Computed values

compound & space group & method & remark & excess enthalpy over a mechanical mixture of C2/c LaNbO4 and C2/c YNbO4 [meV atom⁻¹] \\
\hline
LaYNb2O8 & C2 & DFT (PBE) & doubtful: it includes the strain energy of another functional's geometry & 11.27 \\